{"formula": "HfCuSiAs", "sg": "P4/nmm", "case": "+2.25% [001]/[100] shear strain", "xc": "HSE06", "calculated electronic band gap [eV]": 0.00}
{"formula": "Al5P2AsSb2", "sg": "Imm2", "case": "at 1.5 GPa", "xc": "HSE06", "calculated electronic band gap [eV]": 1.52}
{"formula": "AgCdSbS4", "sg": "C2", "case": "I-4 ordering", "xc": "r²SCAN+D3(BJ)", "calculated electronic band gap [eV]": 1.49}
{"formula": "Pb2GeO4", "sg": "I4/mmm", "xc": "DD-RSH-CAM", "calculated electronic band gap [eV]": 2.91}
{"formula": "TiSn3S7Te", "sg": "P3m1", "xc": "HSE06", "calculated electronic band gap [eV]": 0.00}
{"formula": "LiLuO2", "sg": "I41/amd", "case": "+0.75% biaxial strain in the (110) plane", "xc": "LDA (VWN)", "calculated electronic band gap [eV]": 3.73}
{"formula": "CdSr2RhO5", "sg": "Immm", "xc": "OFR2", "calculated electronic band gap [eV]": 0.00}
{"formula": "ZnPd2In", "sg": "P4/mmm", "xc": "vdW-DF-cx", "calculated electronic band gap [eV]": 0.00}